Computed values

Compound	Space group	System	Method	Remark	Result
La$_2$NiScO$_6$	P2$_1$/c	(111) face, top layer 4 O, then O, from the bulk band edges	r2SCAN+U	-	electron affinity χ 5.09 eV
Ba$_2$LaTaO$_6$	C2/m	(111) face, top layer O, then O and O	r2SCAN	-	surface energy σ 0.92 J/m2
příbramite (CuSbSe$_2$)	Pnma	Cr incorporated on the Cu sublattice	r2SCAN+rVV10 with HSE06 band edges	-	E$_{ZPL}$ (hole capture, initial charge 0) 0.65 eV; relaxation energy for hole capture in charge state 0 0.13 eV; emission peak energy for radiative hole capture in charge state 0 0.52 eV; photoluminescence linewidth at 300 K for recombination of a valence-band hole with the defect in charge state 0 0.19 eV
alpha-quartz SiO$_2$	-	As incorporated on the O sublattice	r2SCAN with HSE06 band edges	further charges may be stable	E$_{ZPL}$ (hole capture, initial charge -1) 5.16 eV; relaxation energy for hole capture in charge state -1 0.99 eV; mean phonon energy of the q → q + 1 hole-capture transition with q = -1 85 meV; lower-bound estimate of the Huang–Rhys parameter S for hole trapping in charge state -1 11.7; classical NMP hole-capture barrier (initial charge state -1) 4.39 eV; emission peak energy for radiative hole capture in charge state -1 4.17 eV
YbMn$_2$Si$_2$	I4/mmm	-	r2SCAN	-	volume 16.7 Å³/atom
ScAlTe3	Ama2	-	HSE06	-	calculated energy band gap of an isolated layer 1.41 eV
Ni(VO)$_2$(PO$_4$)$_2$	P2$_1$/c	(010) face, top layer O, then V, from the bulk band edges	HSE06	-	electron affinity χ 5.70 eV
Ba$_3$Y$_2$WO$_9$	P$\bar{3}$m1	(10$\bar{1}$0) face, top layer a half-occupied layer of O, then BaY, from the bulk band edges	r2SCAN	-	ionization potential (IP) 5.92 eV